Simulation summary

Crystal & Space group & Case & Method & Remark & Surface energy [J/m²] \\
\hline
C54 TiGe$_{2}$(100) surface & Fddd & 6.2 Å film & r²SCAN & doubtful: it includes the strain energy of another functional's geometry & 1.63 \\
L12 PtAu$_{3}$(111) surface & Pm$\bar{3}$m & 9.3 Å film & GGA-PBE & - & 1.20 \\
ordered Hf$_{0.5}$Ti$_{0.5}$O$_{2}$(001) surface & P2/c & 10.1 Å film & SevenNet-l3i5 (machine-learned potential) & - & 1.03 \\
Y$_{2}$ScAlN$_{4}$(11$\bar{2}$0) surface & R3m & 6.5 Å film & DFT-LDA & doubtful: it includes the strain energy of another functional's geometry & 2.26 \\
orthorhombic CaSnO$_{3}$(001) surface & - & 8.4 Å film & PET-OMat-S+D3(BJ) (machine-learned potential) & - & 1.46 \\
HfPdBi(110) surface & I4mm & 7.2 Å film & GGA-PBEsol & doubtful: it includes the strain energy of another functional's geometry & 1.17 \\
In3Al2P2As3 & R3m & (11-20) surface, 4.1 Å film & r²SCAN & - & 0.58 \\
HfTiTaN$_{3}$(11$\bar{2}$0) surface & P3m1 & 9.2 Å film & r²SCAN & doubtful: it includes the strain energy of another functional's geometry & 2.57 \\